{"compound": "cubic GaAs", "system": "nearest-neighbor C_As–V_As pair, charge +1, spin 1/2, about Cs symmetry, nucleus: As with 4 Ga at 2.44 to 2.47 Å, 2.44 Å from the atom with the most spin", "method": "PBEsol on HSE06 geometries", "remark": "this charge is never the stable one; the isotropic part lacks core polarization; in a test radical the isotropic part was over 25% off the all-electron value", "A_iso(⁷⁵As) [MHz]": 9.68, "⁷⁵As dipolar hyperfine coupling A_dip (A∥ = A_iso + 2A_dip) [MHz]": 13.0}